Compound & Space group & System & Functional & Remark & Result & observed \\
\hline
FeMnO2 & C2/m & - & GGA-PBEsol & - & maximum local spin moment 4.180 μ_B & - \\
TaWCo6 & P4/mmm & -3.6% uniaxial strain along [110] & GGA-PBE & - & atomic volume 11.6 Å³/atom & - \\
CSi$_7$ & P-43m & -1.6% (111) biaxial strain & GFN1-xTB (tight binding) & - & electronic DOS in a window of about ±0.2 eV centered on the Fermi energy 0.151 states/eV per atom; strain-induced change in total energy 6.833 meV atom⁻¹; average in-plane normal stress (+ tensile, − compressive) -3.597 GPa & - \\
cubic perovskite rubidium lead trichloride & - & under 1 GPa pressure & HSE06@PBE & - & calculated lowest direct band-gap energy E$_{dir}$ 2.424 eV & - \\
rock-salt cadmium monosulfide & - & - & GGA-PBE & - & Poisson's ratio (Hill) 0.305; longitudinal wave velocity of the polycrystalline aggregate 4.482 km s⁻¹; polycrystalline transverse sound velocity 2.375 km s⁻¹; Debye temperature from elastic constants 287.2 K & CdS (P63mc): Poisson's ratio = 0.38, transverse speed of sound = 1.79 km/s; CdS (hexagonal, P63mc): Debye temperature = 215 K; CdS (wurtzite, P63mc): longitudinal speed of sound = 4.24 km/s \\
AlGa$_5$N$_5$P & P3m1 & under 8 GPa pressure & PBEsol+D3(BJ) & - & electronic DOS in a window of about ±0.4 eV centered on the Fermi energy 0.055 states/eV per atom & - \\
Al$_2$InN$_4$Sc & R3m & - & GGA-PBE & - & ΔE$_f$ -0.89 eV per atom & - \\
Sn2ZrTiO6 & R3m & - & SevenNet-l3i5 (machine-learned potential) & - & compression modulus 105 GPa & - \\
Mo3Pt & Pm-3m & - & EAM (force field) & - & compression modulus 114 GPa & - \\
6H-zinc monosulfide & - & initial structure: P63mc, variant 2 & RPBE & doubtful: it includes the strain energy of another functional's geometry & total energy with respect to the P63mc structure (form 1) 0.55 meV atom⁻¹ & - \\
ordered PtGe$_{0.25}$Si$_{0.75}$ & Pm & uniaxially strained by +0.8% along [010] & GGA-PBE & - & longest center-to-vertex distance in the Pt coordination polyhedron 3.036 angstrom; avg. transverse strain ε$_T$ -0.300 % & - \\
Be$_3$CdO$_4$ & I-42m & - & HSE06 hybrid DFT & - & calculated energy gap 4.73 eV & - \\
Ge$_2$N$_8$Si$_3$Sn & Pm & uniaxially strained by -3% along [100] & GGA-PBEsol & - & calculated energy gap 2.48 eV & - \\
AgCu$_5$Sn$_2$ & Pmm2 & -0.8% (001) biaxial strain & r2SCAN meta-GGA & - & unit-cell edge length a 4.295 angstrom; density ρ 9.283 g/cm^3; mean distance to the closest neighbouring atom 2.641 angstrom; out-of-plane strain normal to (001) 1.013 % & - \\
ReIrCu2P6 & R-3 & at 4 GPa & GGA-PBEsol & - & unit-cell edge length a 6.223 angstrom; lattice parameter c 13.72 angstrom; density ρ 7.487 g/cm^3; mean distance to the closest neighbouring atom 2.263 angstrom; mean P-site bond distance (CN = 3) 2.313 angstrom & - \\
Hf$_2$NbO$_8$Zr & Pmm2 & uniaxially strained by -1.5% along [100] & GGA-PBE & - & unit-cell edge length a 3.541 angstrom; unit-cell edge length b 3.627 angstrom; lattice parameter c 10.43 angstrom; density ρ 8.291 g/cm^3; mean distance to the closest neighbouring atom 2.057 angstrom; minimum first-shell distance around Nb 2.032 angstrom & - \\